Computed values

Calculations on Ho3ScO6 [No. 148] with DFT-HSE06 (remark: 4f levels left out) yield a computed lowest direct bandgap of 6.09 eV.
With HSEsol, we obtain for MgCd2Se2S [No. 36] a computed lowest direct bandgap of 2.36 eV, a computed band gap with SOC of 2.26 eV, a ρ of 4.67 g/cm³ and a decomposition energy (negative if stable) of 44 meV/atom.